Calculated properties

Crystal; Case; Functional; Remark; ΔE = E_final − E_initial [eV]
SiO2 on Si(110); Si dangling bond (backed by three Si, a centre of the Pb family) near the interface, 0.9 Å into the Si from interface 1, total charge 0, reaction: Si• + NH3 → Si-NH2 + H; r2SCAN+rVV10; "one path at one site in one model; the released atom ends up bonded, not free; an end point may not be fully relaxed; the path dips below its start; not checked against measurements"; 0.23
a Si dangling bond (backed by two Ge and one Si) near the interface of HfO2/SiO2 on Si0.75Ge0.25(001) strained to Si; 0.6 Å into the Si0.75Ge0.25 from interface 4, the lower (001) face of Si0.75Ge0.25 against SiO2, total charge 0, reaction: Si• + HF → Si-F + H; r2SCAN+rVV10; "one path at one site in one model; the released atom ends up bonded, not free; not checked against measurements"; -0.10